compound  system  method  remark  result
AlN (wurtzite), Ge content 12.5% of cation sites, compensating cation vacancies 4.17% of cation sites  stress-free, one quasi-random Al40Ge6N48 cell, single domain  DFT-LDA  the same calculation in r2SCAN+rVV10 missed its lab check  d33 piezoelectric coefficient 6.2 pm/V; d31 piezoelectric coefficient -2.5 pm/V; d15 piezoelectric coefficient -3.5 pm/V; film piezoelectric modulus d33,f under substrate clamping, along c 4.72 pm/V
B and Y co-doped wurtzite AlN (8.33% and 8.33% of cation sites, respectively)  stress-free, one quasi-random Al40B4Y4N48 cell, single domain  DFT-LDA  the same calculation in r2SCAN+rVV10 missed its lab check  d33 piezoelectric coefficient 8.2 pm/V; d31 piezoelectric coefficient -3.4 pm/V; d15 piezoelectric coefficient -4.4 pm/V; film piezoelectric modulus d33,f under substrate clamping, along c 5.55 pm/V
polar orthorhombic (Pca21) HfO2 with N on 3.12% of the anion sites and F on 3.12% of the anion sites  stress-free, Hf32O60N2F2 cell, single domain, axis 1 the long one and 3 along the polarization as counted from fluorite  HSE06 hybrid DFT  not checked against measurements  d33 piezoelectric coefficient -1.0 pm/V; d31 piezoelectric coefficient -3.8 pm/V; d32 piezoelectric coefficient -1.6 pm/V; d15 piezoelectric coefficient -3.4 pm/V; d24 piezoelectric coefficient 5.1 pm/V; film piezoelectric modulus d33,f under substrate clamping, along c -2.43 pm/V
wurtzite AlN with In on 8.33% of the cation sites  stress-free, one quasi-random Al44In4N48 cell, single domain  r2SCAN+rVV10  this method missed its lab check  d33 piezoelectric coefficient 5.1 pm/V; d31 piezoelectric coefficient -2.2 pm/V; d15 piezoelectric coefficient -3.0 pm/V; film piezoelectric modulus d33,f under substrate clamping, along c 3.87 pm/V
wurtzite Al₀.₇₅Sc₀.₂₅N containing 12.5 at.% boron relative to total cations  stress-free, one quasi-random Al30Sc12B6N48 cell, single domain  GGA-PBEsol  the same calculation in r2SCAN+rVV10 missed its lab check  d33 piezoelectric coefficient 25.6 pm/V; d31 piezoelectric coefficient -9.0 pm/V; d15 piezoelectric coefficient -2.2 pm/V; film piezoelectric modulus d33,f under substrate clamping, along c 14.69 pm/V
Zn and Nb co-doped wurtzite GaN (25% and 12.5% of cation sites, respectively)  stress-free, one quasi-random Ga30Zn12Nb6N48 cell, single domain  GGA-PBEsol  the same calculation in r2SCAN+rVV10 missed its lab check  d33 piezoelectric coefficient 5.5 pm/V; d31 piezoelectric coefficient -2.4 pm/V; d15 piezoelectric coefficient -3.0 pm/V; film piezoelectric modulus d33,f under substrate clamping, along c 3.80 pm/V
ZnO (wurtzite), Sn content 4.17% of cation sites, compensating cation vacancies 4.17% of cation sites  stress-free, one quasi-random Zn44Sn2O48 cell, single domain  r2SCAN meta-GGA  the same calculation in r2SCAN+rVV10 missed its lab check  d33 piezoelectric coefficient 20.2 pm/V; d31 piezoelectric coefficient -8.0 pm/V; d15 piezoelectric coefficient -11.4 pm/V; film piezoelectric modulus d33,f under substrate clamping, along c 11.06 pm/V
wurtzite ZnO doped with Na on 4.17% of cation sites and charge-compensated by vacancies on 2.08% of the O sites  stress-free, one quasi-random Zn46Na2O47 cell, single domain  HSE06 hybrid DFT  the same calculation in r2SCAN+rVV10 missed its lab check  d33 piezoelectric coefficient 11.2 pm/V; d31 piezoelectric coefficient -5.3 pm/V; d15 piezoelectric coefficient -10.5 pm/V; film piezoelectric modulus d33,f under substrate clamping, along c 5.95 pm/V
wurtzite GaN in which Mg replaces 8.33% of the cations and O replaces 8.33% of the anions  stress-free, one quasi-random Ga44Mg4N44O4 cell, single domain  GGA-PBEsol  the same calculation in r2SCAN+rVV10 missed its lab check  d33 piezoelectric coefficient 3.4 pm/V; d31 piezoelectric coefficient -1.7 pm/V; d15 piezoelectric coefficient -3.7 pm/V; film piezoelectric modulus d33,f under substrate clamping, along c 2.43 pm/V
Zn and V co-doped wurtzite AlN (16.7% and 8.33% of cation sites, respectively)  stress-free, one quasi-random Al36Zn8V4N48 cell, single domain  r2SCAN meta-GGA  the same calculation in r2SCAN+rVV10 missed its lab check; the gap is narrow, which makes responses unsure  d33 piezoelectric coefficient 5.3 pm/V; d31 piezoelectric coefficient -2.1 pm/V; d15 piezoelectric coefficient -2.1 pm/V; film piezoelectric modulus d33,f under substrate clamping, along c 3.91 pm/V
orthorhombic HfO₂ (Pca21, No. 29) with 12.5% of its cations replaced by Y, one (001) cation plane being filled before the adjacent one is started, and 3.12% of its O sites left vacant to balance the charge  stress-free, Hf28Y4O62 cell, single domain, axis 1 the long one and 3 along the polarization as counted from fluorite  r2SCAN meta-GGA  not checked against measurements; a more distorted form of the stress-free polar phase is lower  d33 piezoelectric coefficient -1.4 pm/V; d31 piezoelectric coefficient -2.7 pm/V; d32 piezoelectric coefficient -1.3 pm/V; d15 piezoelectric coefficient -1.2 pm/V; d24 piezoelectric coefficient 6.6 pm/V; film piezoelectric modulus d33,f under substrate clamping, along c -2.56 pm/V
wurtzite GaN with Mg on 4.17% of the cation sites and Sn on 4.17% of the cation sites  stress-free, one quasi-random Ga44Mg2Sn2N48 cell, single domain  r2SCAN+rVV10  this method missed its lab check  d33 piezoelectric coefficient 3.1 pm/V; d31 piezoelectric coefficient -1.6 pm/V; d15 piezoelectric coefficient -3.5 pm/V; film piezoelectric modulus d33,f under substrate clamping, along c 2.27 pm/V